Q: What does r2SCAN+D4+SOC give for the (100) face of Ba1 Bi1 La1 [I4/mmm, No. 139] (9.9 Å film)?
A: The density of states within about 0.2 eV of the Fermi level is 1.158 states/eV per atom.

Q: What does r²SCAN give for Si substituting for Ge in CaYAuGe [F-43m] (1 in 8)?
A: The density of states within about 0.4 eV of the Fermi level is 0.305 states/eV per atom.

Q: What does GGA-PBEsol give for cadmium(II) selenide (CdSe) [Fm3̄m, No. 225]?
A: The density of states within about 0.4 eV of the Fermi level is 0.285 states/eV per atom.

Q: What does HSE give for Br_C in NaCl-type hafnium monocarbide (1 in 16)?
A: The density of states within about 0.4 eV of the Fermi level is 0.161 states/eV per atom.

Q: What does GGA-PBEsol give for Te substituting for I in a sheet of LaPtI (1 in 8) (remark: doubtful)?
A: The work function is 4.7 eV.

Task: estimate the HSE result for Mo_V in Ru1 Ta6 V1 [I4/mmm, No. 139] (1 in 4).
Answer: substitution energy -0.6 eV

Q: What does WC give for Cd5ZnSTe5 [P3m1]?
A: The calculated widest gap near the Fermi level is 0.210 eV and the calculated gap between filled and empty levels is 0.210 eV.

Task: estimate the HSE result for the (010) face of Cs2 Pb1 S4 Zn2 [C2/m, No. 12] (6.1 Å film).
Answer: calculated smallest direct gap 2.618 eV

Q: What does HLE17 give for neutral V_Ga in Ga1 In2 N3 [P31m, No. 157] (36-atom cell) (remark: doubtful)?
A: The extinction coefficient at 193 nm is 1.067.

Q: What does mBEEF give for the (11-20) surface of SmTlSe2 [R-3m] (4.2 Å film)?
A: The electron affinity is 5.0 eV.

Q: What does r²SCAN give for Au_Ru (site 4 of 4) in Ba2 O18 Ru7 [P1̄, No. 2] (1 in 7) (remark: doubtful: the cells may be in different spin or electronic states, so their differences needn't come from the stated change)?
A: The spin polarisation near the Fermi level is -22.34 % and the net spin moment of the cell is 5.15 μB.

Task: estimate the GGA-PBEsol result for the (100) face of In1 Pt2 Pu2 [P4/mbm, No. 127] (3.8 Å film) (remark: not the ground state; doubtful: the result may have an error that comes from the set-up or the analysis).
Answer: largest spin moment on one atom 4.986 μB

Task: estimate the r2SCAN+D3(BJ)+SOC result for Ag3 Au1 La4 Si4 [Imm2, No. 44].
Answer: density of states within about 0.4 eV of the Fermi level 0.444 states/eV per atom

Q: What does PET-MAD-S 1.6 (machine-learned potential) give for Ni2 Pd1 Sn4 [C2/m, No. 12]?
A: The volume is 19 Å³/atom.

Q: What does r²SCAN give for the (001) surface of Ca6Pt5Au [Immm] (22.0 Å film)?
A: The density of states within about 0.2 eV of the Fermi level is 0.184 states/eV per atom.

Q: What does DFT-LDA give for Pb substituting for In in Zr2InSn [P4/mmm] (1 in 8) (remark: doubtful: it includes the strain energy of another functional's geometry)?
A: The substitution energy is 0.5 eV.